{"formula": "Ta4Ru5Zn", "sg": "P4/mmm, #123", "case": "Vac_Ta[0] (8-fold site), 40-atom supercell, referenced to the pure elements", "xc": "DFT-PBEsol", "formation energy [eV]": 1.0}
{"formula": "RhPtPdSn", "sg": "Pmmm, #47", "case": "Pd_Pt[0], 32-atom supercell, referenced to the pure elements", "xc": "DFT-PBEsol", "formation energy [eV]": 0.0}
{"formula": "BaMnP2O7", "sg": "P-1", "case": "neutral P-on-Mn antisite, 44-atom cell, from the pure elements", "xc": "DFT-PBEsol", "formation energy [eV]": 3.0}
{"formula": "TiPdTe4", "sg": "P-3m1, #164", "case": "Te_Pd[0], 24-atom supercell, referenced to the pure elements", "xc": "DFT (LDA)", "remark": "doubtful: it includes the strain energy of another functional's geometry", "formation energy [eV]": 1.5}
{"formula": "tin ditelluride (SnTe2)", "sg": "P-3m1, #164", "case": "Sn_Te[0], supercell of 27 atoms, under tellurium-rich conditions", "xc": "r2SCAN+D3(BJ)", "formation energy [eV]": 0.8}
{"formula": "Hf3PtS8", "case": "Vac_S[0] (site 1 of 4) in a sheet, 36-atom supercell, referenced to the pure elements", "xc": "MACE-MPA-0 (machine-learned potential)", "formation energy [eV]": 1.2}
{"formula": "Y2Pt3CuGe4", "sg": "P-4m2", "case": "neutral Cu-on-Y antisite, 30-atom cell, from the pure elements", "xc": "PET-OMAD-S (machine-learned potential)", "formation energy [eV]": 4.3}
{"formula": "ordered GaP0.25As0.75", "sg": "Pm, #6", "case": "As_i[0], 32-atom supercell, referenced to the pure elements", "xc": "DFT-PBEsol", "formation energy [eV]": 3.7}
{"formula": "Hf4O", "sg": "R-3, #148", "case": "Vac_O[0] (site 2 of 2), supercell of 30 atoms, under oxygen-rich conditions", "xc": "DFT-r2SCAN", "remark": "doubtful", "formation energy [eV]": 5.9}
{"formula": "zinc diarsenide (ZnAs2)", "sg": "I4122, #98", "case": "As_i[0], supercell of 24 atoms, under arsenic-rich conditions", "xc": "PBEsol+D3(BJ)", "remark": "doubtful: it includes the strain energy of another functional's geometry", "formation energy [eV]": 1.3}
{"formula": "Hf3Ti2W3C4", "sg": "P3m1, #156", "case": "Vac_W[0] (site 3 of 3), 48-atom supercell, referenced to the pure elements", "xc": "DFT-r2SCAN", "formation energy [eV]": 1.7}
{"formula": "RuIrCu2Al8", "sg": "P422, #89", "case": "Vac_Cu[0] (next to 8 Al and 2 Ir), 48-atom supercell, referenced to the pure elements", "xc": "MACE-MPA-0 (machine-learned potential)", "formation energy [eV]": 1.2}
{"formula": "PtCuPS2", "sg": "Cmc21", "case": "neutral Ar interstitial, 30-atom cell, from the pure elements", "xc": "DFT-HSE06", "remark": "doubtful: it includes the strain energy of another functional's geometry", "formation energy [eV]": 5.3}
{"formula": "CaHfAg2Sb4", "sg": "P4mm, #99", "case": "Sb_i[0], 32-atom supercell, referenced to the pure elements", "xc": "DFT-PBEsol", "formation energy [eV]": 2.6}
{"formula": "ScTiCu4GaAl", "sg": "P4/mmm, #123", "case": "Vac_Al[0], 32-atom supercell, referenced to the pure elements", "xc": "DFT-HSE06", "remark": "doubtful: it includes the strain energy of another functional's geometry", "formation energy [eV]": 3.1}
{"formula": "CdZn5S5Se", "sg": "Cm, #8", "case": "Se_S[0] (site 3 of 5), 36-atom supercell, referenced to the pure elements", "xc": "SevenNet-l3i5 (machine-learned potential)", "formation energy [eV]": 0.2}